* θ-alumina in C2/m, Si_Al defect, charge 0, spin 1/2, on the Al site with 4 O at a mean 1.77 Å, about C1 symmetry, nucleus: Si with 4 O at 1.69 to 1.75 Å, part of the defect and with the most spin: HSE06 (remark: this charge is never the stable one) net spin on the atom (in its Voronoi cell) 0.370 electrons, net s spin on the atom (in its PAW sphere) 0.066 electrons, net p spin on the atom (in its PAW sphere) 0.088 electrons, net d spin on the atom (in its PAW sphere) 0.035 electrons
* gaseous SiCpCl2, name: dichloro(cyclopentadienyl)silicon: G0W0@ωB97X-D3(BJ)//ωB97X-D3(BJ) (remark: not checked against measurements) binding energy of occupied level 1 (counted from the highest, with levels of like energy grouped) 8.8 eV, binding energy of occupied level 2 (counted from the highest, with levels of like energy grouped) 8.9 eV, binding energy of occupied level 3 (counted from the highest, with levels of like energy grouped) 10.5 eV, binding energy of occupied level 4 (counted from the highest, with levels of like energy grouped) 10.7 eV, binding energy of occupied level 5 (counted from the highest, with levels of like energy grouped) 11.8 eV, binding energy of occupied level 6 (counted from the highest, with levels of like energy grouped) 12.1 eV
* Mo in Im-3m, Ni-O pair (Ni on Mo's site and interstitial O), 108-site supercell, 2.76 Å apart, sharing no host neighbours, O beside 5 Mo: r²SCAN (remark: not checked against measurements; the interaction reaches far, so further shells and periodic images may matter) binding energy (positive if they attract) 0.500 eV
* monoclinic zirconia, Y_Zr–N_O, charge +1, spin 1/2, on the O site with 3 Zr at a mean 2.09 Å, about C1 symmetry, nucleus: Zr with 7 O at 2.07 to 2.32 Å, 3.19 Å from the atom with the most spin: DD-PBE0 on HSE06 geometries (remark: the isotropic part lacks core polarization) axial ⁹¹Zr hyperfine coupling b (A∥ = a + 2b) -1.92 MHz
* clean Si₀.₅Ge₀.₅(100)-p(2×2) with buckled dimers, surface Si atom (bonded to Si and 2 Ge, and to C of the adsorbate; 0.5 Å below the adsorbate-free surface's top heavy atom) beside intact adsorbed C2H4, coverage = 0.82/nm2: PBEsol ΔSCF on r²SCAN+rVV10 geometries (remark: one random arrangement of the alloy) core-level Si 2p3/2 binding energy (from the vacuum level of the adsorbate-free surface, calibrated to one measured line) 104.08 eV, core-level Si 2p3/2 binding-energy shift (relative to the substrate's own line) -0.21 eV
* rutile TiO2 with 2 La for Ti and 1 W for Ti in 16 formula units, lowest arrangement found, stress-free, space group P1: DD-PBE0 on r²SCAN+rVV10 geometries (remark: not checked against measurements; the rutile cell is partly reconstructed; the rutile cell can't hold a distortion that may lower it) calculated band gap 3.66 eV
* α-cristobalite SiO₂(101) with 4.9 Q³ silanols/nm², Y atom (in C12H14Y; bonded to 10 C, and to 2 O of the surface) of the adsorbed product of the step O-H* + Y(MeCp)3 → O-Y(MeCp)2* + MeCpH, coverage = 0.61/nm2: r²SCAN ΔSCF on r²SCAN+rVV10 geometries (remark: its lab check passed, but had no case like this; its calibration, in a metal, may not carry over; the product may have lower forms; less sure for a transition metal in a compound) core-level Y 3d5/2 binding energy (from the vacuum level of the adsorbate-free surface, calibrated to one measured line) 162.22 eV
* wurtzite aluminum nitride, Mg_Al–B_Al, charge +1, spin 1, about Cs symmetry, nucleus: Al with 4 N at 1.87 to 1.91 Å, 5.88 Å from the atom with the most spin, mean of 2 alike: DD-PBE0 on HSE06 geometries (remark: the isotropic part lacks core polarization) isotropic ²⁷Al hyperfine coupling a -12.6 MHz, axial ²⁷Al hyperfine coupling b (A∥ = a + 2b) 0.48 MHz
* β-Si3N4(0001) with 6.0 NH2 and 6.0 NH per nm², band of the Si-N stretch of NH2 bonded to Si (mixed with the motion of the slab's own bonds; 4 modes per cell) at the reacting site before the step N-H* + HfCl4 → N-HfCl3* + HCl, 1.5 nm² cell: r²SCAN+rVV10 (remark: such values missed their lab check in r2SCAN+rVV10) harmonic wavenumber of the band's lowest mode 825 cm-1, harmonic wavenumber of the band's highest mode 844 cm-1, harmonic wavenumber (as seen by a field normal to the surface) 843 cm-1, harmonic wavenumber (as seen by a field parallel to the surface) 834 cm-1
* MgO (magnesium oxide) in Fm-3m, v_Mg–Ti_Mg, charge -1, spin 1/2, about Cs symmetry, nucleus: Ti with 6 O at 1.95 to 2.17 Å, part of the defect and with the most spin: HSE06 (remark: not checked against measurements) quadrupole coupling eQVzz/h of ⁴⁷Ti 36.5 MHz, field-gradient asymmetry η 0.23
* amorphous 3:2:1 indium-gallium-zinc oxide, O atom (bonded to 1 In, 2 Ga and 1 Zn at 1.95 to 2.18 Å), quenched, defect-free, sample ID 3: HSE06 on r²SCAN geometries (remark: such values missed their lab check; a learned potential made the glass) quadrupole coupling C_Q of ¹⁷O -3.42 MHz
* anatase titanium dioxide, Ni_Ti defect, charge +1, spin 1/2, about Cs symmetry, nucleus: Ni with 6 O at 1.84 to 1.88 Å, part of the defect, 1.84 Å from the atom with the most spin: PBEsol on HSE06 geometries (remark: a lower, rearranged state exists) net spin on the atom (in its Voronoi cell) 0.080 electrons